Computed values

Compound	Space group	Functional	Cell volume per atom [Å³ per atom]
monoclinic HfZrO4	P21/c	r2SCAN	12.6
orthorhombic Nb3N5	Cmcm	revPBE	13.2